First-principles data

| Crystal | Symmetry | Case | Functional | Remark | Result |
|---|---|---|---|---|---|
| dissociative electron attachment to gas-phase SbOBr2 yielding Br⁻ and SbOBr | - | - | CCSD(T)//ωB97X-D3(BJ) | not checked against measurements | thermodynamic threshold energy at 0 K -2.27 eV |
| amorphous oxide of In and Ga in the atomic ratio 1:2 | - | O atom (bonded to 2 In and 1 Ga at 1.82 to 2.11 Å), defect-free, quenched sample 1 | HSE06 on r2SCAN geometries | such values missed their lab check; a learned potential made the glass | ¹⁷O quadrupolar coupling constant C_Q 5.26 MHz |
| L12 Pd3Sn | Pm-3m, no. 221 | r2SCAN structure | LAK | - | average Fermi velocity 5.43 ×10⁵ m/s |
| gas-phase dissociation Ti(MeCp)Cl3 → TiCl3 + MeCp | - | - | PBE0-D3(BJ)//ωB97X-D3(BJ) | not checked against measurements | BDE(0 K) 3.10 eV |
| amorphous InGaZnO4 (cooled at 3 K/ps) | - | 15 O atoms (those within 4 Å of the defect) at an O vacancy holding one H (charge -1; as H on metal; the missing O was bonded to 2 In and 1 Ga; nearest metals Ga at 1.7 Å, In at 1.8 Å, In at 2.2 Å, Ga at 3.3 Å and Zn at 3.5 Å) | r2SCAN | not checked against measurements; a learned potential made the glass; it may ionize in a larger cell; metals trap two of the electrons, and in HSE06 such forms are almost never as stable as charge +1; without the cell's charged background, about 0.2 eV higher per unit of positive charge | mean O 1s ΔBE (initial state, same atoms, defective minus defect-free) -0.16 eV |
| atomic Cl adsorbed on Al-terminated Al3Ta(110) | - | - | rev-vdW-DF2 | this method missed its lab check | adsorption energy (negative values indicate binding) -3.90 eV; energy of formation from HCl(g) and H2(g) -1.62 eV |
| diamond cubic Si | Fd-3m | Au on Si's site next to interstitial F, charge -1, spin 1/2, about Cs symmetry | r2SCAN on HSE06 geometries | sensitive to the k-mesh | total gold spin population 0.15 electrons; total fluorine spin population 0.01 electrons; total silicon spin population 0.83 electrons |
| isolated neutral As–Lu atom pair | - | lowest electronic state found, head-on collision, by centre-of-mass energy | scalar-relativistic ωB97M-V | not checked against measurements | minimum internuclear distance at a collision energy of 1 eV 1.916 Å; minimum internuclear distance at a collision energy of 3 eV 1.829 Å; minimum internuclear distance at a collision energy of 10 eV 1.643 Å; minimum internuclear distance at a collision energy of 30 eV 1.406 Å; minimum internuclear distance at a collision energy of 100 eV 1.134 Å; minimum internuclear distance at a collision energy of 300 eV 0.893 Å |
| bare hexagonal La2O3(0001) surface | - | O atom (in C2H3O2; bonded to C, and to 2 La of the surface; one of 2 alike) of reacted acetic acid (split into C2H3O2 (on La) and H (on O)), coverage 0.83 per nm² | r2SCAN ΔSCF on r2SCAN+rVV10 geometries | its lab check passed, but had no case like this; the substrate's O line converged slowly; other products may be lower | initial-state contribution to the O 1s core-level shift relative to the substrate peak 1.75 eV |
| amorphous HfO2 surface bearing 6.7 OH groups per nm² | - | tetrakis(dimethylamido)hafnium adsorbed on a full inhibitor layer of methoxytrimethylsilane (bound by SiMe3(OMe) + H* → SiC3H9* + CH4O; 2.5 per nm²), less one molecule per cell,, 1.19 nm² cell | r2SCAN+rVV10 | not checked against measurements; one patch of a glass that a learned potential made | adsorption energy for molecular (undissociated) adsorption, negative if favorable -1.01 eV |
| pristine RuAl (110) facet | - | surface Ru atom (bonded to 6 Al and 4 Ru, and to Cl and Al of the adsorbate; 0.1 Å above the adsorbate-free surface's top heavy atom) beside reacted AlMeCl2 (split into CH3AlCl (on Ru) and Cl (on Al and Ru)), coverage 1.00 per nm² | r2SCAN ΔSCF on r2SCAN+rVV10 geometries | its lab check passed, but had no case like this; its calibration, in a metal, may not carry over; other products may be lower | Fermi-referenced Ru 3d5/2 XPS binding energy calibrated to a single measured peak 278.81 eV |
| the gas-phase protolysis WCl5 + HI → WCl4I + HCl | - | - | PBE0-D3(BJ)//ωB97X-D3(BJ) | the same calculation in ωB97M-V missed its lab check on activation energies; strong spin-orbit coupling is left out | activation enthalpy at 298 K relative to the separated reactants on the doublet surface 1.6 kJ/mol |
| cluster of 5 Mo atoms on Ag(111) | - | unreacted with the surface | RPBE | the same calculation in r2SCAN+rVV10 missed its lab check; rests on an intact structure that is metastable against reacting with the surface | energy of the heaped or upright form less the flat-lying form -0.95 eV |
| zinc-blende GaP | F-43m, no. 216 | O_{P}, charge 0, spin 1/2, about C3v symmetry, nucleus: P with 4 Ga at 2.36 to 2.38 Å, 8.03 Å from the atom with the most spin, mean of 6 alike | r2SCAN on HSE06 geometries | the isotropic part lacks core polarization | ³¹P Fermi contact hyperfine constant 8.40 MHz; ³¹P dipolar HFC A_dip (A∥ = A_iso + 2A_dip) 0.81 MHz |
| MoF4(NH2)⁺ + F + 2e⁻ channel in electron ionization of gaseous MoF5(NH2) | - | - | ωB97M-V//ωB97X-D3(BJ) | not checked against measurements | thermodynamic threshold energy at 0 K 12.61 eV |
| the reaction SiFI2* → SiFI* + I* on Si-terminated MnP-type RhSi(011) (axes b < a < c) | - | - | r2SCAN+rVV10//rev-vdW-DF2 | not checked against measurements | reaction energy for separately adsorbed reactants and products -0.59 eV |
| Sc-doped layered hexagonal GaN (33.3% of cation sites, layers held flat) | - | clamped to the wurtzite phase's (0001) plane at -2% biaxial strain, one quasi-random Ga32Sc16N48 cell | LDA | not checked against measurements | relative energy (wurtzite film = 0) 442.8 meV per formula unit |
| crystalline silicon (Fd-3m) with 7.7×10²⁰ cm⁻³ of aluminum impurities occupying 1.56% of the lattice sites | - | periodic array of neutral dopants, at the undoped r2SCAN lattice, no spin-orbit coupling | LAK on r2SCAN geometries | the same calculation in HSE06 missed its lab check | calculated doping-induced band gap change between the host-like band edges -0.076 eV |
| dissociative electron attachment to gas-phase PtO2 yielding O⁻ and PtO | - | - | r2SCAN-D4//ωB97X-D3(BJ) | not checked against measurements | thermodynamic threshold energy at 0 K 3.55 eV |
| boron solute at the Σ3[1-10](112) symmetrical tilt grain boundary in body-centered cubic molybdenum | - | one solute atom per 0.73 nm² | PBEsol | the same calculation in r2SCAN missed its lab check | segregation energy at the most stable site, relative to an interstitial site in bulk Mo (negative = favorable segregation) -1.29 eV |
| N at the coincidence boundary between Ir (111) and TiN (001) | - | one solute atom per 1.02 nm², matched at 16:11 surface cells, rotated by 4.3°, TiN strained by 3.6% and 0.3% | r2SCAN | not checked against measurements; an idealized interface, with no sites tried inside the TiN | free-surface segregation energy from an interstitial site in bulk Ir (negative if bound), solute on the TiN fracture surface -1.95 eV |
| Zr2Si | I4/mcm, no. 140 | 0.2 at.% excess Zr | r2SCAN + transition-state theory with r2SCAN vibrations | this method missed its lab check on diffusion in compounds; a lower path may exist | Arrhenius activation energy of the c-axis mass-transport diffusion coefficient of complete formula units (not a tracer coefficient) at 300 °C 2.22 eV; log10[D_f.u. (cm² s⁻¹)] for net mass transport, not tracer diffusion, at 100 °C, ∥ c -33.9; log10[D_f.u. (cm² s⁻¹)] for net mass transport, not tracer diffusion, at 300 °C, ∥ c -23.3; log10[D_f.u. (cm² s⁻¹)] for net mass transport, not tracer diffusion, at 400 °C, ∥ c -20.4; frequency factor D_0 for net mass transport of complete formula units along [001], not tracer diffusion 0.0002 cm²/s; ΔV* of the net-transport diffusivity of whole formula units (not tracer), along c 0.36 atomic volumes |
| Ti | P6_3/mmc, no. 194 | O atoms randomly occupying interstitial sites, 12.0 per 100 lattice sites, atoms at rest, averaged over directions | LDA + Kubo-Greenwood on PBEsol geometries | not checked against measurements | residual resistivity ρ_0 106 μΩ-cm; ρ_res/c (c = defect concentration) 8.8 μΩ cm per % of sites |
| the gas-phase dissociative ionization e⁻ + ZnEt2(py) → ZnEt(py) + C2H5⁺ + 2 e⁻ | - | py: pyridine | PBE0-D3(BJ)//ωB97X-D3(BJ) | not checked against measurements | thermodynamic threshold energy at 0 K 10.69 eV |